Calculated properties

At the hybrid DFT (HSE06) level, Sr3MoO6 in P21/c shows a calculated E_g of 3.69 eV.
At the hybrid DFT (HSE06) level, Co₄RhNiAl₆ in Imm2 shows a density of states within about 0.4 eV of the Fermi energy of 0.271 states/eV per atom, a spin polarization near E_F of 9.59 % and a maximum spin magnetic moment on a single atom of 1.242 Bohr magnetons.